compound  symmetry  case  theory  result  measured
FeIr4  I4/m  -  r2SCAN  bulk elastic modulus 320 GPa  -
LaMoSbO6  P21/m  -  r2SCAN  Wulff-shape surface energy Σγ_hkl A_hkl/ΣA_hkl 0.25 J m-2; relative area of the most exposed facet family in the Wulff construction 61 %; flatness of the Wulff construction 3.14; elongation of the equilibrium crystal shape 1.16; Wadell sphericity of the Wulff polyhedron 0.70; formation energy E_f of 5 nm NPs -2.398 eV atom⁻¹  -
Ti3CuAu2  Pmma  -  r2SCAN  heat of formation -0.3 eV atom⁻¹  -
Ni3Pt  P63/mmc  -  r2SCAN  bulk elastic modulus 204 GPa  -
Ag16Cd7PdGe8S32  P1  -  r2SCANh  heat of formation -0.4 eV atom⁻¹  -
ordered K0.5Li0.5C  Pmmn  -  HSE06  computed smallest direct gap 5.36 eV  -
(110) Sc2AgZn surface  P4/mmm  -  r2SCAN  surface energy γ 1.4 J m-2  -
YAl3C3  P63/mmc  -  r2SCAN  theoretical density 3.91 g/cc; decomposition energy ΔE_d (compound minus competing phases) -79 meV/atom; E_coh per atom 5.83 eV atom⁻¹  -
Zr3N4  Pnma  -  r2SCAN  bulk elastic modulus 206 GPa  Zr3N4 (cubic, I-43d): bulk modulus 224 GPa
Cu11ZnGa4  Pm-3m  -  r2SCAN  net magnetic moment μ 0.0 μB per atom  -
MgMn6Si6  P6/mmm  -  r2SCAN  shear modulus G 102 GPa; modulus of elasticity 249 GPa  -
Zn3BN3  P63/m  -  HSE06  computed smallest direct gap 2.89 eV  -
La2Mo2O7  Pnnm  -  r2SCAN+U  net magnetic moment μ 0.0 μB per atom  -
Ag2HfI2Cl4  P2/c  -  r2SCAN+rVV10  computed smallest direct gap 1.95 eV  -
K3NaZn12O14  Pm  -  r2SCAN+rVV10  heat of formation -1.6 eV atom⁻¹  -
Al2Ge5O13  C2/c  gap: G0W0, wavelength: 589, thickness: 500  r2SCAN+rVV10 with independent particles and G0W0's gap, at long wavelengths  static refractive index in the independent-particle approximation 1.83; Δn(ω→0) in the IPA 0.043  -
LiAgSiS3  C2221  -  r2SCAN+rVV10  net magnetic moment μ 0.0 μB per atom  -
CaHf2SiO7  Cmcm  -  r2SCAN  bulk elastic modulus 225 GPa  -
Zr8Ru2N5  P4/nmm  -  r2SCAN  bulk elastic modulus 219 GPa  -
CoNi12Ga2Sb  I4/mmm  -  r2SCAN  computed energy gap 0.0 eV  -
(001) TbZr2Ru3 surface  P4/mmm  -  r2SCAN  surface energy γ 1.9 J m-2  -
Y2(CN2)3  R-3c  -  r2SCAN  theoretical density 2.76 g/cc; E_coh per atom 6.36 eV atom⁻¹  -
Mn4O7  R-3  -  r2SCAN+U  net magnetic moment μ 0.0 μB per atom  -
Si41C39  Cm  neutral Si vacancy (VSi)  r2SCAN  change in net magnetic moment per vacancy 0.00 Bohr magnetons  -